We ran PBEsol on K6Fe2O5 [Cm] and found that its cell volume per atom is 19.2 Å^3/atom.
When PbCdSn2Se4 [Imma] is calculated with PBEsol, the E_form is -0.46 eV atom⁻¹.
When PdAu3Sn6 [P3m1] ((0001) plane strained biaxially by -2.4%) is calculated with r2SCAN (remark: doubtful: the average over energy may be far from the value at the Fermi level itself, and can even change the other way), the near-Fermi-level density of states (DOS, window half-width ≈ 0.2 eV) is 0.409 states/eV per atom.
When In6AlP5Sb2 [R3m] (+2.4% biaxial strain in the (0001) plane) is calculated with PBEsol, the cell volume per atom is 28.0 Å^3/atom.
When Sr3MoO6 [C2/m] (-0.75% uniaxial strain along [010]) is calculated with GW (G₀W₀@r²SCAN), the calculated direct band gap is 4.158 eV.
When LiGaGeSe4 [I-4] is calculated with PBEsol, the lowest zone-centre optic mode frequency (negative when imaginary) is 65.64 cm-1.
When Pb2SnTiO6 [R3m] is calculated with PBEsol, the cell volume per atom is 13.0 Å^3/atom.
We ran PBEsol on NbPd [P4/mmm] (remark: doubtful: the cell isn't fully relaxed) and found that its cell volume per atom is 15.7 Å^3/atom.
When Mn2SnGe [I4mm] ((001) plane strained biaxially by +3%) is calculated with rev-vdW-DF2, the near-Fermi-level density of states (DOS, window half-width ≈ 0.2 eV) is 0.887 states/eV per atom and the average electron speed at the Fermi level is 1.313 10⁵ m/s.
We ran WC on MnFe5PtNi [Amm2] and found that its near-Fermi-level density of states (DOS, window half-width ≈ 0.2 eV) is 1.046 states/eV per atom, its near-EF spin polarization is -25.69 % and its highest spin moment of any atom is 2.967 μ_B.
When Ca2PtNi3 [R-3m] is calculated with PBEsol, the near-Fermi-level density of states (DOS, window half-width ≈ 0.2 eV) is 0.877 states/eV per atom, the Hill shear modulus is 53.81 GPa, the VRH Young's modulus is 140.1 GPa, the elastic tensor component C11 is 185.1 GPa, the elastic tensor component C12 is 77.41 GPa and the elastic tensor component C13 is 82.97 GPa.
When AlB2-type HfB2 [P6/mmm] (+2% uniaxial strain parallel to [0001]) is calculated with r2SCAN, the lowest zone-centre optic mode frequency (negative when imaginary) is 433.2 cm-1.
When LiZnCdGaSe4 [I-4] (+0.75% biaxial strain in the (110) plane) is calculated with HSE06, the calculated band gap Eg is 2.48 eV.
We ran PET-OMat-S (machine-learned potential) on Fe2CoMn3Ni2 [R3m] and found that its E_form is 0.04 eV atom⁻¹.
We ran v2-sregTM on Sn4CSi3 [Amm2] and found that its near-Fermi-level density of states (DOS, window half-width ≈ 0.2 eV) is 0.096 states/eV per atom.
When Ti3NbAl8 [Cm] is calculated with r2SCAN, the a-axis length is 7.818 angstrom, the unit-cell edge length b is 7.969 angstrom, the lattice parameter c is 6.381 angstrom, the density ρ is 3.970 g cm⁻³, the average nearest-neighbour interatomic distance is 2.714 angstrom and the lattice angle β of the conventional cell is 107.8 degrees.
We ran PBEsol on MgCdZn2O4 [Pm] (+2% biaxial strain in the (010) plane) and found that its maximum first-shell bond length around magnesium is 2.019 angstrom and its strain component in the direction normal to (010) is -2.170 %.
We ran r2SCAN on NbTa3C2 [C2/m] and found that its average distance from the Nb site to its 3 nearest neighbors is 2.195 angstrom.
We ran HSE06+BSE on LiBiO2 [P6_3/mmc] and found that its lowest direct exciton binding energy is 0.526 eV, its spectral position of the lowest-energy bright exciton is 2.748 eV, its threshold energy for strong absorption (10 per micrometer) is 2.759 eV, its reflectivity R(λ = 589 nm) is 19.79 % and its refractive index n (λ = 589 nm) is 2.603.
We ran PBEsol on Ti3MoC3N [R3m] and found that its cell volume per atom is 9.8 Å^3/atom.
We ran LDA on TaRe3S5Te3 [Pm] and found that its near-Fermi-level density of states (DOS, window half-width ≈ 0.4 eV) is 0.258 states/eV per atom.
When Pb3SnTe4 [C2/m] ((001) plane strained biaxially by -1%) is calculated with MS2, the hole effective mass (harmonic mean over directions) is 0.087 m0.
When CaCr2O5 [P21/m] (on the lattice of SrCr2O5) is calculated with PBEsol, the near-Fermi-level density of states (DOS, window half-width ≈ 0.4 eV) is 0.419 states/eV per atom and the highest spin moment of any atom is 1.509 μ_B.
We ran PBEsol on Be3HgZn3Te7 [R3m] and found that its hole effective mass (harmonic mean over directions) is 0.329 m0.
When Nb3Sb2 [R-3m] (at p = 1 GPa) is calculated with r2SCAN, the a-axis length is 5.837 angstrom, the lattice parameter c is 21.60 angstrom, the density ρ is 8.166 g cm⁻³, the average nearest-neighbour interatomic distance is 2.869 angstrom, the minimum first-shell coordination distance d_min of Sb is 2.871 angstrom and the maximum first-shell bond length around antimony is 2.999 angstrom.
We ran TM on Ca2Si3O8 [C2/m] and found that its calculated band gap Eg is 4.27 eV.
When RbCaSbBr6 [P312] is calculated with PET-OMat-S (machine-learned potential), the cell volume per atom is 41.2 Å^3/atom.
When CoNiCl6 [R3m] is calculated with MACE-MPA-0 (machine-learned potential) (remark: doubtful: it includes the strain energy of another functional's geometry), the E_form is -0.59 eV atom⁻¹.
When BaSrMg2In6 [C222] is calculated with r2SCAN, the calculated band gap Eg is 0.00 eV.
We ran r2SCAN on Sc4P3Bi [Pm-3m] and found that its cell volume per atom is 21.0 Å^3/atom.
When CsRb3Cd4O2Se4 [P1] is calculated with HSE12s, the calculated direct band gap is 2.520 eV.
We ran LDA on PbHgTe2 [P4/mmm] and found that its near-Fermi-level density of states (DOS, window half-width ≈ 0.2 eV) is 0.591 states/eV per atom.